DFT results

Q: What does optB88-vdW//rev-vdW-DF2 give for the reaction Hf(N(CH3)2)4(NH2)* + H* → Hf(N(CH3)2)3(NH2)* + HN(CH3)2* on Hf/N-terminated HfN(100) (remark: the same calculation in rev-vdW-DF2 missed its lab check; a much lower path may exist)?
A: The activation barrier with respect to the separately adsorbed reactants is 2.15 eV.

Q: What does HSE06 give for a C_O-Ti_Hf pair in HfZrO4 in Pc (polar orthorhombic phase, Hf and Zr in alternate (001) planes, charge -1, spin 1/2, on the O site with 2 Hf and 1 Zr at a mean 2.11 Å, about C1 symmetry, nucleus: O with 1 Hf at 2.02 Å, 1 Ti at 2.09 Å and 1 Zr at 2.14 Å, 2.67 Å from the atom with the most spin) (remark: this charge is never the stable one)?
A: The ¹⁷O A-tensor eigenvalue of smallest magnitude is -4.54 MHz, the ¹⁷O HFC principal value A_ii (second largest in magnitude) is -4.67 MHz, the largest-magnitude principal value of the ¹⁷O hyperfine tensor is -23.5 MHz and the core-polarization contribution to the ¹⁷O isotropic hyperfine coupling constant is 4.93 MHz.

Q: What does harmonic transition-state theory on RPBE//rev-vdW-DF2 give for the reaction Pt(CH2CHCH2)2* → Pt(CH2CHCH2)* + CH2CHCH2* on Si-terminated PtSi(011) (axes b < a < c) precovered with 3.8 N(CH3)2 per nm² (simulation cell of 1.58 nm² in the surface plane) (remark: may be too fast, as any rise to the separated fragments isn't counted; the reactant is unbound in this method, so this means little)?
A: The base-10 logarithm of the forward reaction rate constant in s⁻¹ at 200 °C is 11.3, the base-10 logarithm of the forward reaction rate constant in s⁻¹ at 300 °C is 11.6 and the base-10 logarithm of the forward reaction rate constant in s⁻¹ at 400 °C is 11.8.

Task: estimate the rev-vdW-DF2 result for the band of the O-H stretch of weakly hydrogen-bonded OH bonded to Si (3 modes per cell) at the reacting site before the step O-HfBr3* + H2O → O-HfBr2(OH)* + HBr (earlier: HfBr4 binds at O-H and loses Br as HBr) on hydroxylated (101) face of α-cristobalite SiO2 with 4.9 OH nm⁻² present as single silanols (lateral cell size 1.6 nm²).
Answer: average length of the bonds undergoing the stretching vibration 0.975 Å